DFT results

formula & symmetry & system & theory & result \\
\hline
dinickel germanide (Ni₂Ge) & P6₃/mmc, #194 & Sb_Ge, sublattice concentration 1/12 & HISS & mean density of states in a window of roughly ±0.4 eV centred on EF 0.358 states/eV per atom \\
YScCSe & P3̄m1, #164 & Ge_C (next to 6 Sc), sublattice concentration 1/8 & DFT-r2SCAN & mean density of states in a window of roughly ±0.4 eV centred on EF 0.087 states/eV per atom \\
Zr₅Ga₃ & P6₃/mcm, #193 & Al_Ga, 8.33% Al doping & DFT-HSE06 & mean density of states in a window of roughly ±0.4 eV centred on EF 0.649 states/eV per atom \\
VAl₅ & P6₃22, #182 & - & DFT (LDA) & mean density of states in a window of roughly ±0.4 eV centred on EF 0.634 states/eV per atom; spin polarization around the Fermi energy -11.61 %; max. atomic spin moment ms 0.366 μ_B \\